Computed values

We ran DFT (r2SCAN) on tetragonal LiHfSiAs (space group P4/nmm, no. 129) and found that its electrical resistivity of a square nanowire 8 nm wide at 300 K (r2SCAN) is 37.1 μΩ cm.

We ran DFT (r2SCAN) on cubic NiBi₂ (space group Fm3̄m, no. 225) and found that its electrical resistivity of a square nanowire 8 nm wide at 300 K (r2SCAN) is 23.3 μΩ cm.